Calculations on Ti3Lu4O12 in R-3 (under 8 GPa pressure) with PBEsol yield a conduction-band effective mass of 1.29 m_e.